magnesium-doped zinc blende BeO, 41.7 at.% on the cation sublattice, zero stress, one Be28Mg20O48 special quasirandom structure (SQS) by r2SCAN meta-GGA (remark: not checked against measurements) → ΔE relative to wurtzite 38.2 meV per formula unit